Computed values

Within DFT-r2SCAN, Hf5Zr5Ga6 in Amm2 is found to have a total spin moment (SOC included) of 1.72 μB per formula unit.